{"compound": "YAgAl2", "space_group": "No. 166", "method": "r²SCAN", "resistivity × MFP, worst axis [×10⁻¹⁶ Ω m²]": 27.7}
{"compound": "Ba2Pd6GaBi", "space_group": "No. 12", "method": "r²SCAN", "resistivity × MFP, worst axis [×10⁻¹⁶ Ω m²]": 48.5}